First-principles data

compound & symmetry & case & method & remark & lattice thermal conductivity κ$_{L}$ at 300 K including only the force-constant perturbation of the defect [W m⁻¹ K⁻¹] \\
\hline
4H-SiC & P63mc & S on C's site, 4H polytype, hexagonal (h) C site, charge +2, no free-carrier scattering, 1e20 defects/cm³, averaged over directions & r²SCAN + T-matrix and Boltzmann transport & this method missed its lab check on dopants that give free carriers; the defect's scattering is probably a little low & 331 \\